First-principles data

[r2SCAN+SOC] Pd6BaGe4 [P-6m2], In substitutional on Ge (9-fold site), substituted fraction x = 1/12: DOS within ~0.4 eV of E_F = 0.394 states/eV per atom
[DFT (PBEsol)] TiSi5C6 [R3], neutral vacant Si site (site 1 of 3), 48 atoms/cell: net spin magnetisation per cell = 2 μ_B, maximum site-projected spin moment = 0.376 μ_B
[DFT (PBEsol)] BiY2O2 [I4/mmm], Ga substitutional on Bi, substituted fraction x = 1/5: energy of substitution = 1.50 eV
[r2SCAN+rVV10] CoFeLaB2 [I-4m2], neutral antisite Fe on the Co sublattice, 25-site supercell, all Δμ = 0 relative to the elemental phases: E_f = 0.78 eV
[DFT (PBEsol)] Al2Au2MgBa(11-20) surface [P-3m1], 4.5 Å thick: DOS within ~0.2 eV of E_F = 0.664 states/eV per atom
[r2SCAN meta-GGA] InAuTi4C2(11-20) surface [P-6m2], 4.6 Å thick: calculated bandgap energy = 0.00 eV
[rev-vdW-DF2] PbZnSe2 [P63mc], Ag substituting for Pb, 1 in 8 (remark: doubtful): energy of substitution = 1.43 eV
[r2SCAN+SOC] ordered Ta1.75Nb0.25N [P3m1], neutral Ta self-interstitial, 48 atoms/cell: DOS within ~0.4 eV of E_F = 0.428 states/eV per atom